Computed values

We ran DFT-LDA on PbFCl-type lanthanum fluoride selenide (space group P4/nmm) and found that its directional harmonic mean hole mass ⟨1/m_h*⟩⁻¹ is 0.443 m_0, its polycrystalline shear modulus in the Voigt-Reuss-Hill approximation is 46.00 GPa, its E_Hill is 119.5 GPa, its elastic constant C11 is 158.6 GPa and its elastic constant C12 is 68.84 GPa.
We ran optB88-vdW on trigonal Zr3Se4Te2 (space group P-3m1) (same cell size and shape as Sn3Se4Te2) and found that its calculated electronic band gap is 0.00 eV.
We ran rMS-RPBEl on L10 AuCu (space group P4/mmm) (+1% uniaxial strain along [100]) and found that its N(E) within ~0.2 eV of E_F is 0.279 states/eV per atom, its mean carrier speed at the Fermi energy is 9.684 10⁵ m/s and its uniaxial stress (tension positive) is 1.702 GPa.
We ran GGA-PBEsol on orthorhombic FeB (iron monoboride) (space group Cmcm) ((001) biaxial strain, ε = -1.2%) (remark: without LO-TO splitting) and found that its top zone-centre optical mode is 723 cm-1.
We ran N12 on monoclinic Ir4In4AlB (space group C2/m) and found that its N(E) within ~0.4 eV of E_F is 0.348 states/eV per atom.
We ran LDA+U on tetragonal Ba10CaLa (space group I4/mmm) and found that its calculated electronic band gap is 0.00 eV.
When cubic ScZrRhCu (space group F-43m) ((001) biaxial strain, ε = +0.75%) is calculated with HSE, the N(E) within ~0.2 eV of E_F is 0.574 states/eV per atom, the mean carrier speed at the Fermi energy is 4.872 10⁵ m/s, the strain energy is 1.131 meV per atom and the average in-plane stress (σ_xx + σ_yy)/2 (tensile > 0) is 1.445 GPa.
We ran SevenNet-l3i5 (machine-learned potential) on cubic BeGaB (space group F-43m) (remark: without LO-TO splitting) and found that its top zone-centre optical mode is 471 cm-1.